Computed values

An O atom (bonded to 3 In and 1 Zn; 2.72 Å from the defect) at interstitial H (charge +1; as a hydroxyl; nearest metals Zn at 2.3 Å, Zn at 2.5 Å, In at 2.5 Å, In at 2.7 Å and In at 2.9 Å) in In-Ga-Zn oxide (amorphous, 5:1:6 metal atomic ratio) was studied in HSE06 on r²SCAN geometries (remark: such values missed their lab check; a learned potential made the glass; the sign means little, as η is near 1), where its quadrupole coupling C_Q of ¹⁷O equals 1.46 MHz.
Within HSE06 on r²SCAN geometries, an O atom (bonded to 2 In and 1 Ga; 2.07 Å from the defect) at an O vacancy (charge +2; the missing O was bonded to 2 In and 1 Ga; nearest metals In at 1.9 Å, In at 2.5 Å, Ga at 2.7 Å, Ga at 3.4 Å and In at 3.8 Å) in amorphous InGaZnO4 of low density (4.75 g/cm³) (remark: such values missed their lab check; a learned potential made the glass) is found to have a quadrupole coupling C_Q of ¹⁷O of 6.99 MHz.
Within scalar-relativistic PBE0, an isolated pair of neutral Cl and Ni atoms (lowest electronic state found, relative to the separate atoms) (remark: not checked against measurements) is found to have an interaction energy (1.1 Å apart) of 35.21 eV, an interaction energy (1.2 Å apart) of 21.17 eV, an interaction energy (1.3 Å apart) of 11.94 eV, an interaction energy (1.4 Å apart) of 5.859 eV, an interaction energy (1.5 Å apart) of 1.896 eV and an interaction energy (1.6 Å apart) of -0.629 eV.
Ni monovacancy in a-Ni₅₅W₄₅ (mean value over the sites sampled) was studied in r²SCAN (remark: not checked against measurements; a learned potential made the glass; sites were chosen for an easy hop of the host's atom), where its formation energy (against bulk Ni) equals 1.39 eV.
Within r²SCAN+rVV10, an anatase cell of 8 TiO₂ units with aluminum replacing 1 of the titanium atoms and 1 Li in the interstices (fully optimized lattice, most stable atomic arrangement found) (remark: this method missed its lab check; these methods wrongly put other TiO2 phases below rutile) is found to have an energy relative to the rutile phase of -51.9 meV per formula unit.
the gas-phase dissociative electron attachment e⁻ + AuMe3(PMe3) → AuMe3⁻ + PMe3 was studied in r²SCAN-D4//ωB97X-D3(BJ) (remark: not checked against measurements), where its thermochemical threshold energy at 0 K equals 0.65 eV.
Within r²SCAN ΔSCF on r²SCAN+rVV10 geometries, a surface Ti atom (bonded to 2 H and 8 Si, and to B of the adsorbate; 0.1 Å above the adsorbate-free surface's top heavy atom) beside reacted B2H6 (rearranged) on clean C54-TiSi₂(001) (adsorbed at an areal density of 0.64/nm²) (remark: its lab check passed, but had no case like this; the thin slab distorts; the surface is metastable, as it has a lower form; other products may be lower) is found to have a core-level Ti 2p3/2 binding-energy shift (relative to the substrate's own line) of 0.78 eV, an initial-state part of the Ti 2p3/2 shift (relative to the substrate's own line) of 1.13 eV and a final-state (screening) part of the Ti 2p3/2 shift (relative to the substrate's own line) of -0.35 eV.
monoclinic (P21/c) HfO2 with Ca on 3.12% of the cation sites and compensating vacancies on 1.56% of the O sites (clamped to the polar phase's (001) plane at +3% biaxial strain, in its own lowest orientation, one quasi-random Hf31CaO63 cell) was studied in GGA-PBEsol (remark: not checked against measurements), where its energy relative to the polar Pca21 film equals -118.7 meV per formula unit.
Within TASK on r²SCAN geometries, InAs:S (F-43m, N_S = 2.8×10²⁰ cm⁻³, 1.56% of As sites) (periodically repeated neutral impurity, at the pure host's r2SCAN+rVV10 lattice constants, SOC not included) (remark: the same calculation in HSE06 missed its lab check; the sampled k-points may miss some valleys) is found to have a Fermi level above the valence band edge of 1.765 eV, a rise of the absorption edge of 1.209 eV, an optical effective mass of the electrons of 0.263 m_e and a unscreened plasma energy of 1.21 eV.
tetragonal-phase (P4mm) BaTiO₃(001) with SrO-terminated SrRuO₃(001) top and bottom contacts shorted together (17 cation planes thick, ending in TiO2, cubic perovskite SrRuO3 strained to fit the film, abrupt single-domain model, with Zr in place of all the outermost cations at its top interface, at the bottom electrode) was studied in PBEsol with a finer k-mesh on r²SCAN+rVV10 geometries (remark: the same calculation in r2SCAN+rVV10 missed its lab check; a band edge is near the Fermi level in r2SCAN+rVV10, so carriers may spill into the film; includes any change in the interface's bonding), where its change in the electron barrier on polarization switching (pointing away from the electrode minus toward it) equals 0.84 eV.
Butanethiol adsorbed on amorphous HfO₂ with 6.7 × 10¹⁴ F atoms/cm² (1.19 nm² surface unit cell, gas-phase pressure of 10 Pa) was studied in transition-state theory on rev-vdW-DF2//r²SCAN+rVV10 (remark: not checked against measurements; includes a rearrangement of the surface; one patch of a glass that a learned potential made; the slab has a lower form), where its log10 of the equilibrium fractional coverage by the intact molecule, ignoring reactions (250 °C) equals -3.5.
Within harmonic transition-state theory on optB88-vdW//rev-vdW-DF2, the reaction Ru(tmm)(CO)3* → Ru(tmm)(CO)2* + CO* on Ru(10-11) (tmm: trimethylenemethane) (remark: the same calculation in rev-vdW-DF2 missed its lab check on barriers; the saddle is mainly another motion than the bond's breaking) is found to have a log10 of the forward rate constant in s⁻¹ (200 °C) of 11.3, a log10 of the forward rate constant in s⁻¹ (300 °C) of 11.6, a log10 of the forward rate constant in s⁻¹ (400 °C) of 11.8, a log10 of the backward rate constant in s⁻¹ (300 °C, per site at unit coverages) of 2.8 and a log10 of the reaction probability per collision from the gas (300 °C) of 0.0.
gaseous WSF (name: fluorosulfidotungsten) was studied in CCSD(T)//ωB97X-D3(BJ) (remark: not checked against measurements), where its adiabatic ionization energy equals 8.47 eV and its vertical electron affinity equals 1.91 eV.
Within vdW-DF2, Mo(NMe2)4 adsorbed on TiN(111), with a full layer of O in the places of the next N, and H on one O in three (coverage 1.08 per nm², reacted: MoC8H27N4 (with H3 from the surface, on O)) (remark: not checked against measurements; an idealized termination; other products may be lower) is found to have a reactive adsorption energy from the gas (negative if exothermic) of -2.11 eV.
dissociation of adsorbed CCHCHCHCHC into 2 adsorbed CHCHC on the Si-terminated Mo₃Si(110) surface was studied in rev-vdW-DF2 (remark: not checked against measurements), where its reaction energy (each species adsorbed separately) equals -0.58 eV.
Within r²SCAN+rVV10, TiO₂:Y,Ta (rutile, 1 Y_Ti + 1 Ta_Ti in 8 f.u.) (most stable ordering identified (Cm), optimized at zero stress, undistorted rutile axes labeled so that a ≤ b) (remark: not checked against measurements; undoped rutile TiO2 comes out much too soft; includes local shifts around the defects) is found to have a mean polar displacement of Ti along a of 0.033 Å, a mean polar displacement of Ti along b of 0.033 Å and a mean polar displacement of Ti along c of 0.009 Å.
Within dielectric-dependent range-separated hybrid r²SCAN, Cl-for-Se substitution in suspended single-layer SnSe with puckered (phosphorene-like) structure (remark: the defect holds the carrier little better than the perfect sheet does; the same atoms are lower as another defect; a charge is only barely stable; such values missed their lab check) is found to have a transition level above valence band (-1/-2) of 2.01 eV, a transition level below conduction band (-1/-2) of 0.18 eV and a transition level relative to the vacuum level (-1/-2) of -3.07 eV.
Within ωB97M-V//ωB97X-D3(BJ), SiH₂ClI → SiH₂Cl + I (gas phase) (remark: not checked against measurements) is found to have a bond dissociation energy at 0 K of 3.14 eV.
an isolated slab with 6 metal-atom layers built from bulk P21/c Hf₀.₅Zr₀.₅O₂ in the (100) orientation (1 HCl adsorbed on each side of the slab per 27 Å² cell, alternating Hf and Zr cation planes) was studied in PBEsol on r²SCAN+rVV10 geometries (remark: not checked against measurements; sensitive to the arrangement of H), where its magnitude of the difference between its faces' vacuum levels equals 0.03 eV.
Within LAK on r²SCAN geometries, an O atom (bonded to 1 In and 3 Zn; 3.12 Å from the defect) at an O vacancy holding one H (charge -1; as H on metal; the missing O was bonded to 1 Ga and 3 Zn; nearest metals Zn at 1.4 Å, Zn at 1.4 Å, Zn at 1.6 Å, Zn at 3.4 Å and Zn at 3.4 Å) in In-Ga-Zn oxide (amorphous, 1:3:6 metal atomic ratio) (remark: such values missed their lab check; a learned potential made the glass; metals trap two of the electrons, and in HSE06 such forms are almost never as stable as charge +1) is found to have a quadrupole coupling C_Q of ¹⁷O of 2.11 MHz.
Se on Ge's site in zinc-blende GeSi (space group F-43m) (ordered model, charge +2) was studied in r²SCAN, where its distance from Se to Si (the 4 nearest Si) equals 2.53 Å and its stretching force constant between Se and Si (the 4 nearest Si) equals 2.2 eV/Å².
A Zn atom (bonded to 4 O; 3.26 Å from the defect) at interstitial H (charge -1; as H on metal; nearest metals Ga at 1.7 Å, Ga at 1.7 Å, Ga at 2.8 Å, Ga at 3.1 Å and Zn at 3.3 Å) in In-Ga-Zn oxide (amorphous, 2:1:1 metal atomic ratio) was studied in LAK on r²SCAN geometries (remark: such values missed their lab check; a learned potential made the glass; usually not the lowest form at this charge), where its quadrupole coupling C_Q of ⁶⁷Zn equals -28.2 MHz.
thermal ALD of Mo on Mo(110) from MoO2Cl2, then H2O (doses: 10 Pa for 2 s then 100 Pa for 10 s, with 5 s purges) was studied in a mean-field microkinetic model on r²SCAN+rVV10//rev-vdW-DF2 (worse than guessing on published processes) (remark: this model missed its lab check; saturation is unsure, as dense layers rebuild the surface; no growth of Mo, with solid MoO2 favoured; that may be false, as this functional puts deposition too far uphill), where its net Mo growth per cycle (100 °C) equals 0.00 atoms/nm², its net Mo growth per cycle (200 °C) equals 0.00 atoms/nm², its net Mo growth per cycle (300 °C) equals 0.00 atoms/nm² and its net Mo growth per cycle (400 °C) equals 0.00 atoms/nm².
A missing oxygen atom in theta-Al₂O₃ (defect charge -1, S = 1/2, O position (3 × Al, d_avg = 1.79 Å), ~Cs point symmetry) was studied in r²SCAN on HSE06 geometries, where its net spin on all the Al atoms equals 0.69 electrons and its net spin on all the O atoms equals 0.32 electrons.
The reaction OH* + BuSH → SBu* + H2O (BuSH = butanethiol) on β-Si3N4(0001) with 6.0 OH and 6.0 NH per nm² (1.50 nm² cell) was studied in r²SCAN+rVV10 (remark: not checked against measurements; the slab has a lower form), where its reaction energy (from the separated reactants to the adsorbed products) equals 0.31 eV, its reaction energy (from the separated reactants to the separated products) equals 0.80 eV, its reaction energy (from the separated reactants to the separated products, with the surface annealed) equals 0.40 eV and its desorption energy of the gaseous product equals 0.49 eV.
The etch step CHF3(g) → CHF (on 3 Ti) + 2 F (each on 3 Ti) (CHF3 breaking its C-F bond) on clean Ti(0001) (A = 1.19 nm² per surface cell) was studied in r²SCAN+rVV10 (remark: r2SCAN+rVV10's magnetism here may be an artefact), where its F-C distance at the transition state (a bond that the reaction breaks) equals 1.66 Å and its lower bound on the transition state's imaginary frequency equals 770 cm-1.
Within HSE06, the Σ51 (551)[1-10] symmetric tilt grain boundary in diamond-cubic Si (remark: not checked against measurements) is found to have a work of separation of 3.04 J/m².
An O atom (bonded to 3 In and 1 Zn; 2.72 Å from the defect) at interstitial H (charge +1; as a hydroxyl; nearest metals Zn at 2.3 Å, Zn at 2.4 Å, In at 2.4 Å, Zn at 2.4 Å and In at 2.8 Å) in amorphous In-Zn oxide (In:Zn = 1:2) was studied in r²SCAN (remark: such values missed their lab check; a learned potential made the glass), where its quadrupole coupling C_Q of ¹⁷O equals -2.35 MHz and its field-gradient asymmetry η equals 0.61.
Within transition-state theory on rev-vdW-DF2//r²SCAN+rVV10, the reaction O-H* + CoCp2 → O-Co(C5H5)* + CpH (CoCp2 = bis(cyclopentadienyl)cobalt) at a full inhibitor layer of bis(dimethylamino)dimethylsilane (bound by SiMe2(NMe2)2 + H* → SiC4H12N* + C2H7N; 2.1 per nm²), less one molecule per cell, on OH-terminated amorphous SiO₂ (4.1 OH nm⁻²) (1.45 nm² surface unit cell, gas-phase pressure of 10 Pa) (remark: not checked against measurements; one patch of a glass that a learned potential made; the reference layer relaxed to a lower form; the slab has a lower form; with estimated vibrations) is found to have a Arrhenius activation energy of desorption of the gaseous product (250 °C) of 0.86 eV and a log10 of the rate constant of desorption of the gaseous product in s⁻¹ (250 °C) of 10.4.
HfO₂ in the polar orthorhombic Pca2_1 structure with Al replacing 6.25% and Ce replacing 3.12% of the cations, charge-balanced by vacancies on 1.56% of the O sites (fully relaxed, one Hf₂₉Al₂CeO₆₃ SQS, uniform shift-across (SA) switching path through Pbcm, O passing through the cation planes) was studied in r²SCAN+rVV10 (remark: includes an atom's hop to another site), where its volume per cation site (at the transition state) equals 32.06 Å³ and its theoretical band gap (at the transition state) equals 1.98 eV.
Within B3LYP-D4/C-PCM, the first transition state in the aqueous cleavage of the Si-Si bond of SiH(OSiH3)2-SiH3 (a cluster model of silicon's native oxide) by water (3 further explicit waters, in pure water, associative path; at this point: Si-O forms and 2 H transfers) is found to have a Si-Si distance (bond to the leaving group) of 2.352 Å, a magnitude of the imaginary frequency of 645 cm-1, a Si-O distance (forming bond) of 1.824 Å and an angle between the forming bond and the bond to the leaving group of 91 degrees.
Within r²SCAN-D4/SMD//B3LYP-D4, the reaction Si(SiH₃)₂(OH)-SiH₃ + HF (Si-Si cleavage, aqueous, Si cluster model) (associative attack at 1 molar etchant, with 6 more water molecules included explicitly) (remark: this method missed its lab check; in ωB97M-V/SMD it lies below a neighboring minimum, so is no barrier from that side) is found to have a Gibbs energy of the third transition state relative to the separated reactants (H transfer, 25 °C) of 73.3 kJ/mol.